paired Sc_Al and O_N substituents at the 180° DW on (21-30) in wz-AlN, IDB*, kink density 1 per 2.5 cells, wall displacement via kink migration, defect charge state q = +1, located at (0.333, 0.667, 0) and (0.667, 0.333, 0) in the non-polar reference (parent) cell, wall coverage one per 82 Å²; HSE06 on r²SCAN+rVV10 geometries (remark: not checked against measurements; uncorrected for its images' field, which can attract the wall); binding energy to the wall (positive if they attract) 0.232 eV; size of its energy difference between the two domains 0.000 eV
O vacancy near the Al2O3/Ga-terminated GaAs(001) interface, 5.8 Å into the amorphous Al2O3 from interface 1, the upper cation-terminated (001) face of GaAs against Al2O3, total charge +1, reaction: H in the O vacancy → the vacancy + H on a nearby anion; HSE06 + transition-state theory with a kT/h prefactor (remark: one path at one site in one model; an end point may not be fully relaxed; not checked against measurements); log10 of the zero-point-corrected forward rate per second (at 125 °C) -14.3; log10 of the zero-point-corrected forward rate per second (at 400 °C) -3.0; log10 of the zero-point-corrected reverse rate per second (at 125 °C) 10.1; log10 of the zero-point-corrected reverse rate per second (at 400 °C) 11.5
H interstitial in amorphous InGaZnO4 (cooling rate 270 K/ps), 168-atom supercell, sample 3; HSE06 (relaxed in HSE06) + transition-state theory with r²SCAN prefactors (remark: a learned potential made the glass; the activation energy is too high, to judge by measurements); activation energy of the defect's diffusivity (charge +1, 100 to 400 °C) 1.58 eV; log10 of the diffusivity's Arrhenius prefactor in cm²/s (charge +1, 100 to 400 °C) -1.1
α-cristobalite SiO2(101) with 4.9 Si-H per nm², reaction Si-H* + MoOCl4 → Si-(MoOCl4·H)*, 1.63 nm² cell, gas at 10 Pa; transition-state theory on r²SCAN+rVV10 (remark: this method missed its lab check on sticking probabilities; with estimated vibrations); log10 of the prefactor of the reaction from the adsorbed state in s⁻¹ (250 °C) 12.0; log10 of the rate constant of the reaction from the adsorbed state in s⁻¹ (250 °C) -0.1
the gas-phase dissociation RhI(CO)2 → RhI(CO) + CO; ωB97M-V//ωB97X-D3(BJ) (remark: not checked against measurements; unsure, as CCSD(T) disagrees; a ground state's spin is unsure); bond dissociation energy at 0 K 1.67 eV
dissociative electron attachment to gas-phase InBrI yielding Br⁻ and InI; PBE0-D3(BJ)//ωB97X-D3(BJ) (remark: not checked against measurements); thermochemical threshold energy at 0 K -1.62 eV
the aqueous cleavage of the Si-O bond of Si(NH2)3-OSiH3 (a cluster model of silicon oxynitride) by water, 3 further explicit waters, in pure water, associative path; PBE0-D3(BJ)/SMD//B3LYP-D4 (remark: this method missed its lab check); Gibbs energy of the fourth transition state relative to the separated reactants (Si-O forms, 25 °C) 48.1 kJ/mol; Gibbs energy of the fourth intermediate relative to the separated reactants (adduct, 25 °C) -13.3 kJ/mol; Gibbs energy of the fifth transition state relative to the separated reactants (Si-O breaks, 25 °C) 32.3 kJ/mol; Gibbs energy of the product complex relative to the separated reactants (25 °C) -24.9 kJ/mol
isolated W adatom on a freestanding 2H-phase WSe2 monolayer biaxially stretched by 2%; rev-vdW-DF2 (remark: the same atoms are lower as another defect; not checked against measurements); binding energy of the free neutral atom to the sheet (positive if bound) 3.11 eV